initially bare NiSi(010), in the setting Pnma, whose b is the shortest axis, after adsorbing 28.3 H per nm², 1.13 nm² cell by r2SCAN+rVV10 (remark: a rebuilt layer, which a real surface needn't reach; from a provisional projection; the starting surface has a lower form) -> initial-state average ICOHP of the back bonds to Si left unbroken, for surface Ni that gains 1 added H neighbours -1.94 eV, mean ICOHP of the intact Ni–Si back bonds after modification, for surface Ni bonded to 1 added H -2.03 eV